DFT results

Compound	Case	Functional	Remark	¹⁷O QCC (C_Q) [MHz]	EFG asymmetry parameter η
low-density amorphous InGaZnO$_4$ (4.75 g/cm³)	O atom (bonded to 2 In, 1 Ga and 1 Zn; 2.67 Å from the defect) at an O vacancy holding one H (charge +1; as H on metal; the missing O was bonded to 2 Ga and 1 Zn; nearest metals Zn at 2.0 Å, Ga at 2.5 Å, Ga at 3.3 Å, In at 3.6 Å and In at 3.7 Å)	r2SCAN	such values missed their lab check; a learned potential made the glass; includes a lasting rearrangement of the glass	-3.14	0.27